Formula & Case & Theory & Remark & Result \\
\hline
amorphous oxide of In and Zn in the atomic ratio 2:1 & O atom (bonded to 2 In and 1 Zn; 3.58 Å from the defect) at an O vacancy with one H 4.4 Å away (charge -1; as H on metal; the missing O was bonded to 2 In and 2 Zn; the metals nearest to the vacant site are In at 1.8 Å, In at 2.0 Å, Zn at 2.2 Å, Zn at 3.2 Å and In at 3.5 Å) & LAK on r²SCAN geometries & such values missed their lab check; a learned potential made the glass; the structure isn't a minimum in HSE06; it may ionize in a larger cell; metals trap two of the electrons, and in HSE06 such forms are almost never as stable as charge +1 & quadrupole coupling C_Q of ¹⁷O 3.22 MHz \\
N-substituted 2H-MoTe$_{2}$ (P63/mmc, 2.08% of Te replaced, N_N = 5.4×10²⁰ cm⁻³) & bulk layered crystal, periodic array of neutral dopants, at the undoped r2SCAN+rVV10 lattice, no spin-orbit coupling & r²SCAN on r²SCAN+rVV10 geometries & not checked against measurements; its carriers are neither clearly free nor bound; the valence band edge is ill-defined & shift on doping of the lowest level into which the valence band edge splits (minority spin) -0.269 eV; spectral weight of the lowest level into which the valence band edge splits (minority spin) 41 %; shift on doping of the second-lowest level into which the valence band edge splits (minority spin) 0.291 eV; spectral weight of the second-lowest level into which the valence band edge splits (minority spin) 51 % \\